Calculated properties

rhombohedral InGa$_4$P$_3$Bi$_2$ (space group #160) by MACE-MPA-0 (machine-learned potential) (remark: without LO-TO splitting) → maximum zone-center phonon frequency (no LO-TO splitting) 349 cm^-1